crystal  symmetry  theory  result  measured
ThMn2GaSi  I4mm  DFT-r2SCAN  density 7.91 g/cm³; cohesive energy 4.51 eV/atom; states at Fermi level 0.511 per eV per atom  -
Cd2Sc2O5  C2/m  r²SCAN+rVV10  density 5.64 g/cm³; energy above competing phases 44 meV/atom; cohesive energy 5.53 eV/atom  -
Zn₉Be₂Mn₂As₂Te₁₀  P3m1, No. 156  r²SCAN+rVV10  density 5.56 g/cm³; energy above competing phases 47 meV/atom; cohesive energy 2.89 eV/atom  -
Nb2VO3  P4/mmm  r²SCAN+rVV10  density 6.69 g/cm³; energy above competing phases 39 meV/atom; cohesive energy 6.74 eV/atom; states at Fermi level 0.44 per eV per atom  -
Ge2MoO7  P1  DFT-r2SCAN  density 5.02 g/cm³; cohesive energy 5.17 eV/atom  -
ZnGaSe2  P4/nmm  r²SCAN+rVV10  density 5.48 g/cm³; energy above competing phases 273 meV/atom; cohesive energy 3.01 eV/atom; states at Fermi level 0.15 per eV per atom  -
Rh2Sn6Ge  P-3m1  DFT-r2SCAN  density 7.55 g/cm³; energy above competing phases 59 meV/atom; cohesive energy 4.03 eV/atom; states at Fermi level 0.37 per eV per atom  -
VO₂  P4₂nm, No. 102  DFT-r2SCAN  density 4.71 g/cm³; energy above competing phases 9 meV/atom; cohesive energy 6.08 eV/atom; states at Fermi level 0.31 per eV per atom  VO2 (P21/c): density 4.65 g/cm³; VO2 (P21/c): cohesive energy 5.96 eV per atom (heats of formation)
GeSiS  C222, No. 21  r²SCAN+rVV10  density 3.24 g/cm³; energy above competing phases 48 meV/atom; cohesive energy 4.31 eV/atom; states at Fermi level 0.02 per eV per atom  -
MoO  P-1  DFT-r2SCAN  density 7.71 g/cm³; energy above competing phases 68 meV/atom; cohesive energy 5.75 eV/atom; states at Fermi level 0.27 per eV per atom  -
Sr3MnSbF5  P63mc  r²SCAN+U  density 4.50 g/cm³; energy above competing phases 56 meV/atom  -
KCu₂Ni₂S₃  P4mm, No. 99  DFT-r2SCAN  density 4.73 g/cm³; energy above competing phases 74 meV/atom; cohesive energy 3.87 eV/atom; states at Fermi level 0.54 per eV per atom  -
Ba₃O₂(O₂)  P6₃/mmc, No. 194  DFT-r2SCAN  density 4.89 g/cm³; energy above competing phases 81 meV/atom; cohesive energy 4.89 eV/atom  -
V₂RuGe₆  C222, No. 21  DFT-r2SCAN  density 8.17 g/cm³; energy above competing phases 162 meV/atom; cohesive energy 4.40 eV/atom; states at Fermi level 0.06 per eV per atom  -
LiNiOF  Pmmn, No. 59  r²SCAN+U  density 4.70 g/cm³; energy above competing phases 108 meV/atom  -
Cu₄WO₅  Cm, No. 8  DFT-r2SCAN  density 6.55 g/cm³; energy above competing phases 33 meV/atom; cohesive energy 4.98 eV/atom  -